Q: What does PBEsol (partly with r2SCAN force constants) + T-matrix and Boltzmann transport give for a Ga-for-Sn substitution (Ga$_\text{Sn}$) in tetragonal rutile SnO$_2$ (q = +1, defect density 1×10²⁰ cm⁻³, without phonon-carrier scattering) (remark: the same calculation in r2SCAN missed its lab check on dopants that give free carriers; the defect's scattering is probably a little low)?
A: The avg. phonon-defect relaxation rate 1/τ$_{def}$ (f = 1.5 THz) is 3.1 ns⁻¹, the avg. phonon-defect relaxation rate 1/τ$_{def}$ (f = 2 THz) is 13 ns⁻¹, the avg. phonon-defect relaxation rate 1/τ$_{def}$ (f = 3 THz) is 67 ns⁻¹, the avg. phonon-defect relaxation rate 1/τ$_{def}$ (f = 4 THz) is 73 ns⁻¹, the avg. phonon-defect relaxation rate 1/τ$_{def}$ (f = 6 THz) is 90 ns⁻¹ and the avg. phonon-defect relaxation rate 1/τ$_{def}$ (f = 8 THz) is 100 ns⁻¹.

Task: estimate the PBEsol result for Hf at the Σ11 (113)[1-10] symmetric tilt grain boundary in fcc Ir (one solute atom per 0.86 nm²) (remark: only its sign in r2SCAN was checked against measurements).
Answer: ΔW$_{sep}$ per solute atom (Rice-Wang), solute at the most stable site of either fracture surface, negative for embrittlement -0.04 eV

Q: What does r2SCAN give for an O atom (bonded to 4 In at 2.07 to 2.33 Å) in a-In-Zn-O (cation ratio In:Zn = 5:1) (quenched, defect-free, sample ID 7) (remark: such values missed their lab check; a learned potential made the glass)?
A: The C_Q(¹⁷O) is -3.50 MHz and the η$_Q$ is 0.72.

Task: estimate the PBEsol result for the band of the antisymmetric deformation of CH3 bonded to N (the lower in wavenumber of 2 such; one mode per cell) at the reacting site after the step NMe2* → MeN=CH2* + H* (earlier: NMe2 is adsorbed alone) on clean Ru(0001) surface (1.0 nm² surface cell) (remark: not checked against measurements; the product may have lower forms).
Answer: infrared intensity per cell for polarization perpendicular to the surface 0.0 km/mol